Computed values

crystal; system; theory; remark; result
BH overlayer on Ru(0001); A = 1.02 nm²; RPBE//rev-vdW-DF2; lies above a mixture of thinner and denser layers in rev-vdW-DF2; "average formation energy per adsorbate at a coverage of 3.9 nm⁻², relative to gas-phase BH₃ and H₂ -1.56 eV; average formation energy per adsorbate at a coverage of 9.8 nm⁻², relative to gas-phase BH₃ and H₂ -1.57 eV"
elemental silicon-I; hydrogen-silver pair (Hᵢ–Ag(Si)), charge -1, spin 1/2, about Cs symmetry, nucleus: H with 1 Si at 1.55 Å and 1 Ag at 1.76 Å, part of the defect, 2.92 Å from the atom with the most spin; r2SCAN on HSE06 geometries; not fully relaxed; "isotropic component of the ¹H hyperfine tensor 0.33 MHz; axial component b of the ¹H hyperfine tensor (with A∥ = a + 2b) -1.37 MHz; local spin population from Voronoi analysis 0.021 electrons"
oxidative addition (OA) saddle point of the gas-phase reaction MoCl₄ + N₂H₄ → Mo(NH₂)₂Cl₄; triplet PES, step 2/2; ωB97X-D3(BJ); -; "breaking N–N bond length 1.91 angstrom; Mayer bond order of the breaking N–N bond 0.51; Mo–N distance for the shorter bond formed in the reaction 2.01 angstrom; bond order from Mayer analysis of the shorter Mo–N bond formed on going from reactants to products 0.88; Mo–N bond length (longer bond formed by the reaction) 2.19 angstrom; Mayer bond order of the longer Mo-N bond formed in the reaction 0.56"
the aqueous oxidation of the Si-Si bond of SiH(GeH3)2-SiH3 (a cluster model of SiGe) by H2O2; 3 further explicit waters, etchant at 1 mol/L, one-step oxidation; PBE0-D3(BJ)/SMD//B3LYP-D4; "this method missed its lab check; the change with temperature is unreliable"; base-10 logarithm of the per-bond Eyring rate in s⁻¹ at 80 °C and an etchant concentration of 1 mol L⁻¹ -6.6
AlN(10-10), with one OH on each top Al and one H on each top N; etch step *Al + *OH + HBr(g) → *Al-Br + H2O(g) (HBr turning OH into H2O), 0.93 nm² cell; r2SCAN+rVV10; the surface is metastable, as it has a lower form; post-reaction outward dipole of the simulation cell minus that of the pre-reaction surface (any gas-phase product excluded) -0.18 e Å
bare NiAl(110); reacted H2Se (split into Se (on Al and Ni) and 2 × H (on Ni)), coverage 1.08 per nm²; r2SCAN on r2SCAN+rVV10 geometries; other products may be lower; work function after adsorption 4.75 eV
InGaZnO₄ in the amorphous state; O atom (bonded to 2 Ga and 1 Zn at 1.81 to 1.96 Å), pristine, quenched model 3; r2SCAN; "such values missed their lab check; a learned potential made the glass"; "oxygen-17 quadrupolar coupling C_Q 5.86 MHz; η_Q 0.35"
extra Mo atom in OSG (SiCOH) with a CH3:Si ratio of 1:3; charge state 0, averaged over cells; r2SCAN; "not checked against measurements; the glass is a bond-switching model; a saddle is unconfirmed; a lower path may be missing"; E_m (10 Å, from lowest-energy site) 2.33 eV